LaIr3Ge2 (space group P6/mmm), r2SCAN structure; DFT (PBEsol); (ρ₀λ)_a, constant mean free path 39.8 ×10⁻¹⁶ Ω m²; ρλ along the c axis at constant λ 7.39 ×10⁻¹⁶ Ω m²; product of bulk resistivity and electron mean free path ρ0λ (constant λ, conductivity averaged over directions) 16.2 ×10⁻¹⁶ Ω m²
rock-salt ZrC (space group Fm-3m), r2SCAN structure; r2SCAN meta-GGA; resistivity–mean free path product, constant-λ approximation 32.3 ×10⁻¹⁶ Ω m²
Sn2LaLi (space group Cmcm, No. 63), r2SCAN structure, axes c < a < b; DFT (PBEsol); (ρ₀λ)_a, constant mean free path 24.5 ×10⁻¹⁶ Ω m²; product of bulk resistivity and electron mean free path for current along b, with constant mean free path 72.6 ×10⁻¹⁶ Ω m²; ρλ along the c axis at constant λ 24.1 ×10⁻¹⁶ Ω m²; product of bulk resistivity and electron mean free path ρ0λ (constant λ, conductivity averaged over directions) 31.2 ×10⁻¹⁶ Ω m²
PtSrSi (space group P2_13, No. 198), r2SCAN structure; r2SCAN+SOC; resistivity–mean free path product, constant-λ approximation 42.5 ×10⁻¹⁶ Ω m²